Within r2SCAN, the (001) face of Nb₂Ta₂MgLi₂O₈ [Pm, #6] is found to have a surface formation energy of 1.13 J m-2. Ni5Al6O14 [Pmma] was studied in r2SCAN, where its heat of formation equals -2.44 eV per atom. MoIn₂O₆ [Pbcn, #60] was studied in r2SCAN, where its heat of formation equals -1.93 eV per atom. Within Meep, on r²SCAN+D4, NbSe2 [R-3m] is found to have an ER of the wire-grid polarizer (WGP) at 248 nm of 40.1 dB and an optical transmission through the wire-grid polarizer (WGP) at 248 nm of 41 %. Zn2GaAl [R3m] was studied in r²SCAN+rVV10, where its plasma frequency along the a axis equals 9.29 eV, its b-axis plasma energy ħω_p equals 9.29 eV, its intraband plasma frequency for c-axis polarisation equals 11.14 eV and its largest principal value of the plasma frequency tensor equals 11.14 eV. sodium iron phosphate (NaFePO₄) [P2₁/c, #14] was studied in r²SCAN+U, with HSE06's ε∞, where its maximum zone-center phonon frequency with LO-TO splitting equals 1146 1/cm and its dielectric factor 1/ε∞ − 1/ε0 in the Fröhlich coupling equals 0.253. Within HSE06, Zn₂SiS₂ [Imm2, #44] (temperature: 300) is found to have a lattice thermal conductivity along the most conductive direction at 300 K from the Boltzmann transport equation with HSE06 of 12.44 W/m·K, a mean phonon thermal conductivity κ_ph at 300 K for isotopically pure material (Boltzmann transport, HSE06) of 11.71 W/m·K, a 4-phonon scattering normalised by total scattering for heat-transporting modes at 300 K (phonon Boltzmann equation, HSE06 hybrid DFT) of 9.4 %, a κ-weighted median phonon MFP (HSE06, BTE, 300 K) of 213.9 nm, a HSE06 lattice thermal conductivity in the a direction at 300 K from the phonon BTE of 12.44 W/m·K and a BTE-calculated LTC along the b axis at 300 K using HSE06 of 9.85 W/m·K. Within r²SCAN+rVV10, PbCdSiSe4 [Fdd2] is found to have a compression modulus of 33 GPa. Within r²SCAN+rVV10, TlAgAlOF5 [Imma] is found to have a m*_DOS,e of 0.77 m_e, a hole DOS mass of 4.81 m_e, a closest approach in energy of the next band to the lowest conduction band in the vicinity of the CBM of 2.78 eV, a lightest principal electron mass of 0.49 m_e, a maximum directional electron effective mass of 1.10 m_e and an abs(E_c↑ − E_c↓) of 0.00 eV. Within HSE06, AgTe₇ [C2, #5] is found to have a calculated minimum vertical gap between the valence and conduction bands of 0.92 eV. Within Boltzmann equation in r²SCAN, PbPdTi [F-43m, #216] (temperature: 300) is found to have an average lattice thermal conductivity at 300 K (r2SCAN) of 9.07 W/m·K, a lowest principal lattice thermal conductivity at 300 K from the phonon Boltzmann equation with r2SCAN force constants of 9.07 W/m·K, a ratio of maximum to minimum directional lattice thermal conductivity at 300 K from the Boltzmann transport equation with the r2SCAN functional of 1.00, a mean relative phonon linewidth at 300 K (BTE, r2SCAN) of 1.06 % and an off-diagonal fraction κ_OD/κ_L at 300 K (BTE, r2SCAN) of 0.73 %. Within strained cells' levels (r²SCAN, without spin-orbit coupling), ZnCdSb₂ [P2₁/c, #14] (temperature: 600, bands: hse06, carriers: electrons, doping: 19) is found to have an electron deformation potential of 2.1 eV.